| compound | symmetry | system | method | remark | formation energy from the elements [eV atom⁻¹] | lab value |
|---|---|---|---|---|---|---|
| PbSnO3 | P4mm | - | GGA-PBE | - | -1.2 | - |
| Hf2TiMoN4 | P4mm | - | GGA-PBE | - | -1.3 | - |
| TaNbO5 | Pm | - | r²SCAN | doubtful: it includes the strain energy of another functional's geometry | -3.0 | - |
| Mn2FePtNi4 | Pmm2 | - | r²SCAN | doubtful: it includes the strain energy of another functional's geometry | -0.2 | - |
| Ta2NbN3 | P3 | - | LAK | doubtful: it includes the strain energy of another functional's geometry | -1.3 | - |
| Mn2PdZn | P4/mmm | - | PET-OMat-S (machine-learned potential) | not the ground state | -0.1 | - |
| SnSb2P2I2 | R3m | - | LAK | doubtful: it includes the strain energy of another functional's geometry | 0.1 | - |
| BiInGa2O6 | P-3m1 | - | rSCAN | doubtful: it includes the strain energy of another functional's geometry | -1.7 | - |
| InSbPAs | Pmm2 | - | SCAN | doubtful: it includes the strain energy of another functional's geometry | 0.0 | - |
| Cs2BaPbCl6 | P4/mmm | - | GGA-PBE | - | -1.9 | - |
| AlCu | Pm-3m | - | PET-MAD-S 1.6 (machine-learned potential) | - | -0.2 | AlCu (η2, C2/m): formation enthalpy -39.9 kJ/mol |
| InAlN2 | Pmc2_1 | - | PET-MAD-S 1.6 (machine-learned potential) | - | -0.9 | - |
| SnGe2SiS5 | Cm | - | GGA-PBE | - | -0.3 | - |
| BiSbSeTe2 | R3m | - | LDA | - | -0.2 | - |
| cubic Laves phase ScAl2 | - | - | GGA-PBEsol | - | -0.5 | formation enthalpy -141.6 kJ/mol (reaction calorimetry) |
| Fe2PtPd | I4/mmm | - | GGA-PBE | - | -0.1 | - |
| lanthanum monosilicide | Cmcm | - | GGA-PBEsol | - | -0.8 | LaSi (Pnma): formation enthalpy -130 kJ/mol (298 K) |
| YAlN2 | C2/m | - | PET-OMAD-S (machine-learned potential) | - | -1.4 | - |
| Hf2ZrSiO8 | I-42m | - | MACE-MPA-0 (machine-learned potential) | - | -3.4 | - |
| Nb2S3Se | P-6m2 | P3m1 ordering, 15% unlike pairs | PBE+D3(BJ) | - | -1.1 | - |
| Sn7Si9 | R3m | - | GGA-PBEsol | - | 0.2 | - |
| In2AsF | P4/nmm | - | SevenNet-l3i5 (machine-learned potential) | - | -0.9 | - |
| Cu2Co3Ni3 | P-4m2 | - | GGA-PBEsol | - | 0.1 | - |
| Sr2BiTaO6 | P4/mmm | - | r²SCAN | doubtful: it includes the strain energy of another functional's geometry | -2.5 | - |